Relaxed structures from a DFT study of these cases:
- an N vacancy with added 2 H near the interface of Al2O3 on GaN(0001)
- an N vacancy near the interface of Al2O3 on GaN(0001)

They can include metastable forms and reference structures, such as a clean host or a free molecule. Learned potentials proposed many of the starting structures, and made any amorphous part.

A periodic cell (Al52Ga75H6N74O79, charge +3), relaxed in HSE06:
286
Lattice="11.4785 0 0 -0.4415 11.47 0 -0.3313 -0.3754 23.6772" pbc="T T T"
N 7.853 5.501 0.04
N 0.79 10.09 0.033
N 8.733 2.457 0.104
N 2.522 4.009 0.105
N 10.95 4.792 0.138
N 6.537 0.173 0.225
N 0.336 1.687 0.189
N 4.748 6.268 0.166
N 6.959 8.559 0.15
N 3.903 9.37 0.173
N 1.676 7.06 0.281
N 10.036 7.839 0.288
N 9.151 10.892 0.278
Ga 5.161 1.481 0.646
Ga 7.356 3.74 0.647
Ga 2.157 2.184 0.671
Ga 10.465 3.003 0.73
Ga 4.322 4.474 0.723
Ga 6.556 6.758 0.747
Ga 2.541 10.622 0.716
Ga 8.296 0.731 0.831
Ga 1.216 5.243 0.795
Ga 9.56 6.017 0.772
Ga 3.488 7.585 0.78
Ga 0.326 8.37 0.807
Ga 5.666 9.832 0.804
Ga 10.959 11.333 0.774
Ga 8.677 9.091 0.867
N 5.189 1.439 2.652
N 2.109 2.191 2.685
N 10.491 2.961 2.696
N 7.406 3.734 2.667
N 4.32 4.497 2.731
N 9.596 6.031 2.738
N 6.535 6.796 2.72
N 3.45 7.58 2.731
N 2.537 10.616 2.697
N 10.949 11.373 2.728
N 8.287 0.691 2.77
N 1.228 5.264 2.831
N 0.34 8.348 2.756
N 8.723 9.095 2.8
N 5.65 9.859 2.753
Ga 2.582 3.946 3.248
Ga 6.512 0.184 3.347
Ga 3.45 0.915 3.304
Ga 0.33 1.687 3.318
Ga 8.717 2.477 3.347
Ga 5.665 3.199 3.291
Ga 10.87 4.732 3.303
Ga 7.828 5.504 3.338
Ga 4.775 6.302 3.313
Ga 1.69 7.119 3.311
Ga 3.879 9.372 3.348
Ga 10.049 7.813 3.368
Ga 6.959 8.577 3.383
Ga 0.792 10.127 3.383
Ga 9.175 10.884 3.377
N 6.519 0.184 5.307
N 3.442 0.911 5.275
N 0.317 1.679 5.288
N 8.747 2.466 5.319
N 5.673 3.208 5.264
N 10.904 4.736 5.311
N 7.847 5.519 5.308
N 4.775 6.327 5.278
N 1.678 7.085 5.309
N 10.067 7.804 5.336
N 6.974 8.597 5.337
N 3.872 9.356 5.315
N 0.784 10.11 5.344
N 9.182 10.876 5.337
Ga 1.193 5.295 5.44
N 2.556 3.975 5.498
Ga 4.453 4.543 5.832
Ga 8.287 0.674 5.943
Ga 5.195 1.442 5.934
Ga 2.07 2.066 5.889
Ga 7.428 3.734 5.938
Ga 9.596 6.037 5.946
Ga 6.548 6.819 5.935
Ga 3.453 7.58 5.929
Ga 5.643 9.875 5.94
Ga 10.501 2.946 5.96
Ga 0.332 8.336 5.967
Ga 8.745 9.095 5.964
Ga 2.551 10.612 5.965
Ga 10.93 11.371 5.984
Ga 2.548 4.011 7.691
N 4.341 4.549 7.809
N -0.077 -0.077 7.948
N 8.291 0.659 7.901
N 5.165 1.464 7.884
N 2.069 2.201 7.886
N 10.521 2.949 7.933
N 7.411 3.745 7.894
N 9.609 6.028 7.91
N 6.532 6.829 7.886
N 3.435 7.582 7.89
N 0.344 8.306 7.933
N 8.776 9.086 7.92
N 5.64 9.888 7.891
N 2.53 10.645 7.921
H 1.381 5.179 8.014
Ga 6.509 0.206 8.549
Ga 8.698 2.418 8.542
Ga 5.629 3.234 8.504
Ga 4.776 6.315 8.511
Ga 6.985 8.631 8.52
Ga 3.893 9.411 8.544
Ga 3.426 0.951 8.594
Ga 7.793 5.54 8.565
Ga 10.058 7.798 8.613
Ga 0.783 10.128 8.625
Ga 9.191 10.876 8.585
Ga 0.347 1.673 8.668
Ga 10.583 4.653 8.716
Ga 1.755 7.334 8.694
H 2.804 3.741 9.755
N 5.637 3.268 10.415
N 4.794 6.317 10.422
N 6.993 8.676 10.445
N 6.489 0.252 10.488
N 3.395 0.93 10.538
N 8.754 2.457 10.467
N 7.823 5.536 10.518
N 3.855 9.371 10.474
N 9.223 10.885 10.525
N 0.36 1.632 10.65
N 10.874 4.731 10.576
N 1.707 7.021 10.566
N 10.076 7.748 10.551
N 0.808 10.006 10.578
N 2.637 3.951 10.73
Ga 1.216 5.216 11.036
Ga 7.403 3.715 11.062
Ga 6.53 6.888 11.093
Ga 3.53 7.593 11.124
Ga 8.77 9.116 11.116
Ga 5.639 9.931 11.078
Ga 8.279 0.668 11.177
Ga 5.161 1.525 11.165
Ga 10.472 2.887 11.21
Ga 4.458 4.573 11.16
Ga 2.546 10.607 11.225
Ga 2.125 2.14 11.335
Ga 9.515 6.047 11.332
Ga 0.323 8.248 11.307
Ga -0.514 11.253 11.322
H 8.322 0.63 12.713
O 1.077 5.038 12.845
O 6.605 7.414 12.841
O 4.805 1.956 12.907
O 7.316 3.364 12.867
O 3.897 7.509 12.904
O 9.096 8.959 12.928
O 5.321 10.006 12.879
O 4.817 4.799 12.969
O 1.804 2.446 13.123
O 10.377 3.014 13.1
O -0.236 10.708 13.1
O 2.555 10.85 13.09
O 9.034 6.137 13.152
O 0.243 7.844 13.171
Al 8.156 7.688 13.704
Al 5.599 3.288 13.775
Al 0.476 3.614 13.848
Al 5.316 8.405 13.838
Al 8.689 2.907 13.926
Al 4.053 6.087 13.955
Al 0.845 6.379 13.981
Al 4.157 10.905 13.957
Al 10.574 9.213 14.112
Al 1.129 11.147 14.34
Al 2.797 2.405 14.621
O 8.652 1.322 14.75
O -0.287 5.217 14.834
O 2.447 6.188 14.767
O 6.977 8.64 14.864
O 5.524 0.498 15.005
O 4.118 3.572 15.012
Al 9.335 5.743 14.952
O 4.259 9.437 14.985
O 5.102 6.893 15.074
O 9.646 7.631 15.107
O 3.035 0.729 15.228
O 0.412 0.788 15.206
O 6.682 2.979 15.218
O 8.976 4.028 15.202
O 0.698 9.62 15.237
O 9.443 10.255 15.227
Al 10.138 0.511 15.395
O 1.328 3.164 15.412
Al 7.025 1.166 15.601
O 7.531 5.956 15.667
Al 7.967 9.653 15.963
Al 6.515 7.339 16.151
Al 7.46 4.233 16.307
Al 4.505 0.84 16.512
Al 2.43 6.498 16.52
Al -0.151 5.07 16.648
O 7.255 11.107 16.567
Al 0.599 1.983 16.68
Al 4.339 3.957 16.745
Al 4.073 9.166 16.676
O 0.743 6.524 16.848
O 2.591 8.223 16.846
O 10.311 1.463 16.858
Al 0.971 9.082 16.896
O 9.737 5.828 16.962
Al 9.617 7.61 17.047
O 7.97 8.28 17.091
O 6.143 1.446 17.204
O 3.795 2.361 17.277
O 5.915 4.523 17.37
O 3.22 5.21 17.424
O 5.327 8.063 17.366
O 10.76 8.904 17.444
O -0.019 3.572 17.543
O 3.976 10.76 17.471
O 8.498 3.836 17.787
Al 7.136 0.378 18.089
Al 9.542 2.472 18.052
O 1.506 1.415 18.153
O 1.544 9.854 18.476
Al 9.055 5.364 18.715
O 8.482 1.195 18.773
Al 3.255 2.317 18.959
O 9.691 7.208 19.004
Al 5.062 7.686 19.079
Al 10.274 9.329 19.119
Al 1.527 -0.023 19.218
Al 5.877 4.642 19.199
O 5.901 10.801 19.257
O -0.636 11.037 19.312
Al 0.295 3.472 19.41
O 2.118 3.684 19.381
Al 2.916 5.324 19.384
O 4.635 6.018 19.437
O 1.655 6.647 19.449
O 3.737 8.82 19.444
O 8.681 10.129 19.378
Al 4.087 10.661 19.367
O 10.546 2.206 19.521
O 10.689 4.959 19.496
O 3.383 0.609 19.615
Al 9.852 0.509 19.688
O 4.78 3.282 19.666
O 7.52 5.207 19.713
Al 1.931 8.45 19.652
Al -0.207 6.673 19.829
O 6.489 8.105 19.948
Al 7.106 9.696 19.872
O 0.099 8.51 20.086
O 1.573 -0.281 21.144
O 0.526 3.619 21.34
O 3.028 5.148 21.318
O 3.973 10.631 21.329
O 9.312 0.636 21.42
O 6.717 2.101 21.351
Al 5.223 2.948 21.528
O 5.793 4.769 21.537
O 2.026 8.646 21.474
O 3.399 2.292 21.576
O 8.952 3.865 21.6
Al 7.59 5.131 21.636
O 10.785 6.332 21.577
O 7.232 9.761 21.643
Al 3.159 0.46 21.659
O 8.012 6.919 21.733
O 4.826 7.644 21.752
O 10.023 9.268 21.752
Al 0.467 9.591 21.753
Al 8.335 2.137 21.885
Al 2.229 3.648 21.86
Al 10.597 4.532 21.902
Al 6.626 8.072 21.879
Al 4.474 5.9 21.965
Al 3.657 9.007 21.983
Al 9.617 7.535 22.133
Al 8.757 10.48 22.129
H -0.012 1.287 22.846
H 6.245 -0.237 22.882
H 1.327 6.691 22.938
N 3.089 0.511 23.655
N 5.259 2.866 23.665

A periodic cell (Al52Ga75H6N74O79, charge +2, net moment 1 μB), relaxed in HSE06:
286
Lattice="11.4785 0 0 -0.4415 11.47 0 -0.3313 -0.3754 23.6772" pbc="T T T"
N 7.864 5.497 0.041
N 0.795 10.083 0.036
N 8.743 2.453 0.107
N 2.531 4.001 0.086
N 10.957 4.787 0.128
N 6.547 0.166 0.228
N 0.339 1.681 0.185
N 4.755 6.266 0.162
N 6.966 8.555 0.152
N 3.911 9.363 0.177
N 1.684 7.058 0.262
N 10.045 7.833 0.293
N 9.157 10.887 0.281
Ga 5.169 1.475 0.647
Ga 2.163 2.18 0.67
Ga 10.476 3.004 0.743
Ga 7.365 3.736 0.653
Ga 4.327 4.468 0.72
Ga 2.548 10.616 0.722
Ga 8.305 0.729 0.84
Ga 1.227 5.238 0.786
Ga 9.575 6.007 0.786
Ga 6.563 6.752 0.753
Ga 3.489 7.576 0.79
Ga 0.339 8.358 0.819
Ga 5.672 9.825 0.814
Ga 10.967 11.329 0.781
Ga 8.685 9.085 0.875
N 5.199 1.432 2.647
N 2.119 2.177 2.66
N 10.507 2.967 2.706
N 7.419 3.729 2.666
N 4.336 4.489 2.704
N 9.616 6.019 2.749
N 6.545 6.79 2.722
N 3.446 7.564 2.738
N 2.545 10.605 2.697
N 10.957 11.365 2.731
N 8.297 0.691 2.776
N 1.243 5.252 2.767
N 0.354 8.331 2.765
N 8.729 9.09 2.805
N 5.653 9.851 2.76
Ga 3.455 0.909 3.298
Ga 0.346 1.685 3.318
Ga 5.672 3.197 3.287
Ga 2.587 3.943 3.264
Ga 10.925 4.74 3.334
Ga 7.845 5.499 3.345
Ga 4.779 6.288 3.314
Ga 1.686 7.067 3.34
Ga 6.52 0.178 3.353
Ga 8.736 2.479 3.357
Ga 10.059 7.806 3.378
Ga 6.965 8.57 3.392
Ga 3.879 9.354 3.358
Ga 0.8 10.113 3.389
Ga 9.184 10.88 3.386
N 6.529 0.176 5.311
N 3.457 0.889 5.268
N 0.329 1.679 5.288
N 8.767 2.47 5.328
N 5.696 3.197 5.258
N 2.619 3.913 5.3
N 10.945 4.746 5.331
N 7.858 5.518 5.311
N 4.777 6.315 5.279
N 1.672 7.047 5.328
N 10.067 7.807 5.341
N 6.975 8.591 5.342
N 3.872 9.336 5.324
N 0.788 10.101 5.346
N 9.188 10.877 5.342
Ga 1.253 5.241 5.675
Ga 4.449 4.519 5.81
Ga 5.203 1.436 5.931
Ga 2.096 2.071 5.863
Ga 7.44 3.734 5.943
Ga 6.548 6.81 5.941
Ga 3.44 7.559 5.947
Ga 5.641 9.867 5.948
Ga 8.297 0.679 5.952
Ga 10.523 2.961 5.978
Ga 9.61 6.035 5.959
Ga 0.336 8.325 5.98
Ga 8.746 9.096 5.97
Ga 2.554 10.601 5.969
Ga 10.94 11.373 5.988
Ga 2.512 4.041 7.666
N 4.332 4.536 7.793
N 8.294 0.685 7.909
N 5.167 1.463 7.881
N 2.081 2.206 7.868
N 7.406 3.753 7.898
N 9.578 6.05 7.918
N 6.512 6.83 7.891
N 3.376 7.556 7.911
N 0.322 8.341 7.942
N 8.756 9.107 7.924
N 5.618 9.886 7.898
N 2.524 10.648 7.923
N -0.082 -0.058 7.951
N 10.542 3.008 7.953
H 0.878 5.573 8.424
Ga 6.508 0.209 8.547
Ga 8.724 2.459 8.544
Ga 5.626 3.235 8.5
Ga 4.749 6.312 8.502
Ga 6.968 8.633 8.519
Ga 3.859 9.385 8.546
Ga 3.427 0.954 8.586
Ga 7.797 5.546 8.566
Ga 10.04 7.816 8.608
Ga 0.776 10.13 8.624
Ga 9.187 10.894 8.585
Ga 0.347 1.699 8.653
Ga 10.725 4.766 8.704
Ga 1.654 7.22 8.693
H 2.768 3.78 9.742
N 5.624 3.277 10.416
N 4.776 6.326 10.42
N 6.983 8.684 10.447
N 6.48 0.26 10.489
N 3.386 0.943 10.536
N 8.742 2.466 10.473
N 7.805 5.547 10.524
N 3.846 9.382 10.48
N 9.213 10.897 10.528
N 0.349 1.65 10.644
N 10.849 4.749 10.618
N 1.694 7.048 10.613
N 10.065 7.762 10.555
N 0.797 10.026 10.583
N 2.613 3.973 10.723
Ga 7.392 3.727 11.06
Ga 1.19 5.243 11.058
Ga 6.513 6.895 11.085
Ga 3.506 7.604 11.123
Ga 8.762 9.126 11.113
Ga 5.628 9.939 11.072
Ga 8.27 0.681 11.173
Ga 5.151 1.534 11.162
Ga 10.46 2.914 11.2
Ga 4.44 4.584 11.153
Ga 2.536 10.62 11.22
Ga 2.112 2.158 11.32
Ga 9.503 6.051 11.328
Ga 0.314 8.265 11.311
Ga -0.522 11.272 11.316
H 8.306 0.641 12.71
O 6.595 7.419 12.839
O 4.802 1.958 12.912
O 7.308 3.373 12.871
O 1.088 5.037 12.869
O 3.895 7.517 12.905
O 9.085 8.97 12.931
O 5.32 10.011 12.879
O 4.797 4.801 12.969
O 1.802 2.446 13.12
O 10.374 3.009 13.107
O -0.244 10.716 13.101
O 2.551 10.859 13.093
O 9.02 6.146 13.159
O 0.225 7.854 13.188
Al 8.146 7.695 13.695
Al 5.593 3.296 13.772
Al 0.472 3.611 13.846
Al 5.309 8.405 13.831
Al 8.689 2.911 13.92
Al 4.041 6.095 13.954
Al 0.834 6.385 13.986
Al 4.156 10.905 13.953
Al 10.568 9.218 14.106
Al 1.124 11.156 14.333
Al 2.795 2.41 14.615
O 8.644 1.329 14.754
O -0.301 5.226 14.841
O 2.438 6.203 14.776
O 6.972 8.641 14.866
O 5.516 0.497 15.009
O 4.112 3.575 15.018
Al 9.324 5.749 14.95
O 4.254 9.437 14.984
O 5.096 6.893 15.074
O 9.638 7.636 15.115
O 3.025 0.74 15.238
O 0.405 0.797 15.198
O 6.668 2.981 15.224
O 8.966 4.031 15.201
O 0.698 9.636 15.242
O 9.44 10.259 15.229
Al 10.132 0.515 15.389
O 1.324 3.167 15.412
Al 7.016 1.17 15.601
O 7.523 5.955 15.676
Al 7.964 9.653 15.961
Al 6.508 7.34 16.148
Al 7.455 4.231 16.309
Al 4.496 0.841 16.514
Al 2.42 6.497 16.529
Al -0.165 5.064 16.65
O 7.249 11.106 16.563
Al 0.597 1.978 16.677
Al 4.338 3.957 16.749
Al 4.067 9.163 16.674
O 2.581 8.224 16.849
O 10.308 1.453 16.86
O 0.739 6.505 16.875
Al 0.97 9.103 16.9
O 9.727 5.831 16.968
Al 9.615 7.614 17.046
O 7.967 8.284 17.095
O 6.139 1.443 17.207
O 3.796 2.363 17.29
O 5.914 4.519 17.378
O 3.224 5.214 17.427
O 5.323 8.062 17.365
O 10.763 8.905 17.447
O -0.032 3.562 17.54
O 3.972 10.757 17.469
O 8.497 3.832 17.788
Al 7.136 0.376 18.087
Al 9.545 2.47 18.051
O 1.496 1.41 18.151
O 1.547 9.859 18.481
Al 9.055 5.364 18.713
O 8.482 1.192 18.771
Al 3.275 2.321 18.977
O 9.694 7.217 19.008
Al 5.065 7.685 19.079
Al 10.272 9.32 19.127
Al 1.525 -0.02 19.222
Al 5.883 4.642 19.207
O 5.9 10.799 19.255
O -0.637 11.03 19.32
Al 0.297 3.468 19.406
O 2.123 3.683 19.374
Al 2.92 5.324 19.385
O 4.64 6.018 19.437
O 3.738 8.818 19.438
O 8.68 10.127 19.374
Al 4.086 10.657 19.364
O 10.546 2.202 19.523
O 10.694 4.961 19.482
O 1.663 6.648 19.454
O 3.384 0.606 19.611
Al 9.851 0.505 19.687
O 4.792 3.28 19.673
O 7.526 5.21 19.715
Al 1.934 8.45 19.654
Al -0.202 6.671 19.826
O 6.493 8.104 19.947
Al 7.107 9.695 19.873
O 0.106 8.507 20.088
O 1.577 -0.283 21.145
O 6.728 2.097 21.347
O 0.53 3.62 21.329
O 3.037 5.143 21.312
O 3.976 10.625 21.325
O 9.315 0.631 21.42
Al 5.235 2.943 21.541
O 5.802 4.769 21.535
O 2.033 8.648 21.474
O 3.404 2.286 21.561
O 8.958 3.861 21.594
Al 7.598 5.13 21.644
O 10.785 6.327 21.571
O 7.236 9.76 21.643
Al 3.164 0.455 21.664
O 8.018 6.919 21.733
O 4.83 7.644 21.747
O 10.025 9.263 21.75
Al 0.472 9.589 21.759
Al 8.343 2.134 21.891
Al 2.234 3.644 21.856
Al 10.602 4.527 21.906
Al 6.631 8.07 21.884
Al 4.48 5.899 21.968
Al 3.662 9.005 21.992
Al 9.623 7.529 22.14
Al 8.761 10.476 22.135
H -0.019 1.282 22.843
H 6.259 -0.247 22.887
H 1.34 6.705 22.921
N 3.098 0.504 23.648
N 5.268 2.86 23.653

A periodic cell (Al52Ga75H6N74O79, net moment 1 μB), relaxed in HSE06:
286
Lattice="11.4785 0 0 -0.4415 11.47 0 -0.3313 -0.3754 23.6772" pbc="T T T"
N 7.853 5.5 0.028
N 0.794 10.092 0.035
N 8.733 2.455 0.1
N 2.526 4.006 0.07
N 10.95 4.787 0.109
N 6.538 0.174 0.233
N 0.338 1.683 0.176
N 4.748 6.269 0.159
N 1.684 7.068 0.244
N 6.963 8.558 0.151
N 3.906 9.37 0.184
N 10.044 7.84 0.278
N 9.157 10.891 0.28
Ga 5.159 1.486 0.671
Ga 2.156 2.194 0.69
Ga 10.473 3.001 0.741
Ga 7.353 3.74 0.664
Ga 4.313 4.473 0.738
Ga 2.545 10.63 0.741
Ga 8.299 0.731 0.846
Ga 1.222 5.247 0.78
Ga 9.569 6.012 0.776
Ga 6.553 6.754 0.766
Ga 3.483 7.577 0.808
Ga 0.339 8.361 0.823
Ga 5.669 9.831 0.826
Ga 10.967 11.338 0.797
Ga 8.686 9.086 0.881
N 5.184 1.445 2.662
N 2.111 2.2 2.659
N 10.496 2.954 2.685
N 7.395 3.731 2.664
N 4.312 4.496 2.698
N 1.223 5.265 2.721
N 9.597 6.028 2.718
N 6.529 6.791 2.726
N 3.443 7.569 2.743
N 2.54 10.626 2.708
N 10.957 11.374 2.74
N 8.288 0.688 2.772
N 0.351 8.336 2.757
N 8.726 9.092 2.805
N 5.651 9.857 2.762
Ga 3.431 0.941 3.341
Ga 5.641 3.219 3.326
Ga 2.553 3.976 3.324
Ga 10.912 4.741 3.314
Ga 6.508 0.188 3.364
Ga 0.353 1.7 3.35
Ga 8.725 2.482 3.357
Ga 7.838 5.501 3.351
Ga 4.764 6.277 3.352
Ga 1.676 7.053 3.361
Ga 10.06 7.8 3.384
Ga 6.96 8.57 3.403
Ga 3.871 9.362 3.367
Ga 0.797 10.111 3.404
Ga 9.182 10.884 3.397
N 10.882 4.724 5.23
N 6.518 0.184 5.313
N 3.421 0.945 5.306
N 0.353 1.695 5.313
N 8.732 2.461 5.312
N 5.641 3.228 5.288
N 2.549 3.984 5.28
N 7.845 5.516 5.304
N 4.762 6.294 5.309
N 1.677 7.048 5.307
N 10.075 7.795 5.34
N 6.977 8.588 5.347
N 3.872 9.364 5.319
N 9.193 10.877 5.347
N 0.789 10.097 5.353
Ga 1.176 5.247 5.832
Ga 5.189 1.452 5.945
Ga 7.409 3.736 5.943
Ga 4.313 4.505 5.919
Ga 6.537 6.795 5.949
Ga 3.439 7.572 5.944
Ga -0.079 -0.082 5.992
Ga 8.292 0.677 5.957
Ga 2.104 2.224 5.967
Ga 10.499 2.964 5.959
Ga 9.616 6.004 5.957
Ga 0.36 8.302 5.985
Ga 8.761 9.083 5.975
Ga 5.644 9.872 5.953
Ga 2.55 10.634 5.972
H 0.704 5.059 7.384
N 8.302 0.655 7.911
N 5.182 1.455 7.897
N 2.098 2.27 7.941
N 10.492 2.912 7.921
N 7.433 3.735 7.896
N 4.364 4.512 7.866
N 9.615 5.997 7.914
N 6.561 6.818 7.895
N 3.503 7.642 7.893
N 8.804 9.076 7.928
N 5.669 9.896 7.9
N 2.542 10.65 7.926
N -0.048 -0.096 7.952
N 0.397 8.256 7.953
Ga 8.735 2.434 8.539
Ga 5.671 3.232 8.505
H 2.096 5.554 8.458
Ga 4.792 6.313 8.492
Ga 7.005 8.619 8.512
Ga 3.91 9.415 8.542
Ga 6.527 0.208 8.554
Ga 3.426 0.954 8.585
Ga 0.35 1.69 8.636
Ga 10.893 4.694 8.625
Ga 7.853 5.524 8.56
Ga 10.092 7.75 8.596
Ga 0.805 10.08 8.617
Ga 9.212 10.874 8.575
Ga 2.689 3.965 8.651
Ga 1.812 7.17 8.676
N 5.643 3.264 10.432
N 4.785 6.329 10.42
N 6.999 8.676 10.445
N 6.493 0.254 10.501
N 3.401 0.935 10.54
N 8.741 2.448 10.479
N 7.809 5.539 10.525
N 3.866 9.388 10.485
N 9.228 10.887 10.523
N 0.351 1.641 10.637
N 2.631 3.969 10.58
N 10.829 4.736 10.63
N 1.711 7.055 10.625
N 10.077 7.749 10.552
N 0.811 10.019 10.581
Ga 1.203 5.212 10.986
Ga 7.405 3.72 11.058
Ga 4.408 4.569 11.109
Ga 6.52 6.883 11.072
Ga 3.514 7.603 11.117
Ga 8.785 9.111 11.091
Ga 5.646 9.932 11.068
Ga 8.287 0.669 11.171
Ga 5.157 1.53 11.164
Ga 2.127 2.208 11.24
Ga 10.466 2.916 11.176
Ga 2.547 10.621 11.211
Ga 9.519 6.024 11.307
Ga 0.334 8.247 11.284
Ga -0.503 11.273 11.296
H 8.328 0.617 12.711
O 1.1 5.028 12.837
O 6.592 7.413 12.834
O 4.813 1.942 12.934
O 7.323 3.371 12.881
O 4.792 4.79 12.948
O 3.901 7.52 12.908
O 9.087 8.972 12.925
O 5.34 10.006 12.883
O 1.832 2.449 13.074
O 10.394 2.982 13.113
O -0.236 10.712 13.095
O 2.564 10.849 13.098
O 9.012 6.15 13.16
O 0.225 7.858 13.186
Al 8.146 7.694 13.671
Al 5.607 3.303 13.755
Al 0.504 3.596 13.798
Al 5.309 8.397 13.818
Al 8.72 2.908 13.904
Al 4.043 6.084 13.934
Al 0.841 6.373 13.939
Al 4.171 10.9 13.942
Al 10.576 9.212 14.079
Al 1.133 11.149 14.313
Al 2.824 2.408 14.562
O 8.647 1.334 14.76
O -0.295 5.241 14.828
O 2.435 6.202 14.762
Al 9.329 5.751 14.93
O 6.975 8.632 14.861
O 5.525 0.482 15.015
O 4.118 3.583 15.011
O 4.26 9.432 14.98
O 5.093 6.878 15.073
O 9.64 7.638 15.117
O 0.416 0.792 15.181
O 3.034 0.753 15.236
O 6.656 2.982 15.233
O 8.968 4.032 15.193
O 0.711 9.64 15.242
O 9.447 10.258 15.22
Al 10.144 0.513 15.369
O 1.342 3.159 15.377
Al 7.019 1.176 15.595
O 7.525 5.951 15.688
Al 7.972 9.647 15.947
Al 6.508 7.336 16.138
Al 7.46 4.228 16.302
Al 4.496 0.843 16.505
Al 2.421 6.492 16.512
Al 0.616 1.977 16.645
Al -0.161 5.063 16.629
O 7.253 11.097 16.556
Al 4.346 3.957 16.739
Al 4.069 9.161 16.666
O 10.323 1.448 16.843
O 2.583 8.22 16.844
O 0.75 6.488 16.902
Al 0.975 9.104 16.893
O 9.733 5.831 16.966
Al 9.618 7.614 17.03
O 7.972 8.287 17.092
O 6.144 1.436 17.208
O 3.81 2.366 17.295
O 5.919 4.515 17.383
O 3.234 5.217 17.418
O 5.327 8.064 17.36
O 10.77 8.901 17.444
O -0.024 3.558 17.517
O 3.974 10.755 17.464
O 8.506 3.825 17.781
Al 9.561 2.465 18.03
Al 7.146 0.366 18.076
O 1.496 1.403 18.131
O 1.55 9.859 18.477
Al 9.061 5.361 18.701
O 8.493 1.188 18.753
Al 3.296 2.327 18.983
O 9.696 7.221 19.004
Al 5.066 7.687 19.073
Al 10.272 9.312 19.123
Al 1.528 -0.017 19.211
Al 5.887 4.645 19.209
O 5.904 10.798 19.251
O -0.635 11.026 19.316
Al 0.305 3.47 19.387
O 2.129 3.684 19.354
Al 2.926 5.325 19.375
O 4.644 6.021 19.426
O 3.739 8.82 19.427
O 8.68 10.125 19.364
Al 4.086 10.657 19.359
O 10.555 2.201 19.508
O 10.702 4.961 19.46
O 1.671 6.649 19.461
O 3.388 0.606 19.6
Al 9.855 0.505 19.68
O 4.797 3.283 19.676
O 7.532 5.212 19.707
Al 1.937 8.452 19.653
Al -0.198 6.669 19.814
O 6.49 8.106 19.945
Al 7.11 9.694 19.871
O 0.111 8.505 20.082
O 1.578 -0.277 21.138
O 6.725 2.1 21.337
O 0.533 3.627 21.308
O 3.043 5.138 21.3
O 3.973 10.627 21.321
O 9.311 0.633 21.41
O 3.398 2.286 21.544
O 5.801 4.778 21.523
O 2.035 8.657 21.471
Al 5.234 2.947 21.556
O 8.955 3.86 21.579
Al 7.598 5.135 21.648
O 10.778 6.324 21.554
O 7.24 9.761 21.639
Al 3.161 0.458 21.675
O 8.016 6.926 21.724
O 4.825 7.649 21.743
O 10.026 9.27 21.736
Al 0.474 9.598 21.765
Al 8.336 2.138 21.893
Al 2.232 3.646 21.858
Al 10.601 4.524 21.902
Al 6.628 8.074 21.892
Al 4.476 5.901 21.974
Al 3.66 9.01 22.007
Al 9.625 7.533 22.132
Al 8.763 10.481 22.139
H -0.009 1.275 22.835
H 6.241 -0.233 22.892
H 1.349 6.726 22.904
N 3.093 0.513 23.648
N 5.257 2.866 23.645
